Calculated properties

Within r²SCAN on HSE06 geometries, the vacancy-B pair (V_Si–B_Si) in zincblende Si0.5Ge0.5 (an ordered alloy, charge -1, spin 1, about Cs symmetry, nucleus: Ge with 3 Si at 2.42 Å, with the most spin) (remark: the isotropic part lacks core polarization) is found to have an isotropic ⁷³Ge hyperfine coupling a of -102 MHz and an axial ⁷³Ge hyperfine coupling b (A∥ = a + 2b) of -6.92 MHz.
Within DD-PBE0 on HSE06 geometries, a substitutional N dopant in germanium-I (at the measured lattice, charge 0, spin 1/2, about C3v symmetry, nucleus: Ge with 4 Ge at 2.45 to 2.47 Å, 6.35 Å from the atom with the most spin, mean of 6 alike) (remark: probably depends on the cell's size; sensitive to the k-mesh; the isotropic part lacks core polarization) is found to have an isotropic ⁷³Ge hyperfine coupling a of -12.1 MHz and an axial ⁷³Ge hyperfine coupling b (A∥ = a + 2b) of -0.34 MHz.
A vacancy of Ge in rutile GeO2 (space group P42/mnm) (charge 0, spin 1, about Cs symmetry, nucleus: Ge with 6 O at 1.73 to 2.17 Å, 2.96 Å from the atom with the most spin) was studied in r²SCAN on HSE06 geometries (remark: a lower, rearranged state exists; the state is in doubt; the ground state is unsure; the isotropic part lacks core polarization), where its isotropic ⁷³Ge hyperfine coupling a equals 5.72 MHz and its axial ⁷³Ge hyperfine coupling b (A∥ = a + 2b) equals -0.41 MHz.